DFT results

PET-OMat-S (machine-learned potential) run on Cu2NI (C2), (100) surface, 7.0 Å film finished: γ_surf = 0.31 J m⁻²